compound & space group & case & theory & remark & ΔE_sub [eV] \\
\hline
rhombohedral BiSbSeTe2 & R3m & Zn-on-Sb substitution (Zn_Sb), 1 in 7 & PBE+D3 & doubtful: it includes the strain energy of another functional's geometry & 0.2 \\
orthorhombic Au2Na4CSe & Amm2 & P-on-Se substitution (P_Se), 1 in 4 & GGA-PBEsol & - & 1.4 \\
monoclinic ordered Ga0.5In0.5P & C2/m & Te-on-P substitution (Te_P), 1 in 18 & DFT-LDA & doubtful: it includes the strain energy of another functional's geometry & 0.0 \\
tetragonal ordered Nb0.5Ta0.5C & P4/mmm & Pb-on-Ta substitution (Pb_Ta), 1 in 8 & PW91 & doubtful: it includes the strain energy of another functional's geometry & 7.9 \\
hexagonal WN & P63mc & Ta-on-W substitution (Ta_W), 1 in 18 & GGA-PBEsol & - & -1.1 \\
tetragonal SnTaBa2O6 & P4/mmm & Nb-on-Ta substitution (Nb_Ta), 1 in 4 & PET-OMAD-S (machine-learned potential) & - & 0.3 \\
rhombohedral Al2CdSO3 & R-3m & In-on-Cd substitution (In_Cd), 1 in 4 & DFT-LDA & doubtful: it includes the strain energy of another functional's geometry & 0.3 \\
Mg2Zn2SeTe3 & Pm & Sb substituting for Te (site 3 of 3), under +2% of biaxial strain in the (001) plane ({0001} on the underlying hexagonal axes), 1 in 12 & PBEsol+D3 & doubtful: it includes the strain energy of another functional's geometry & 2.2 \\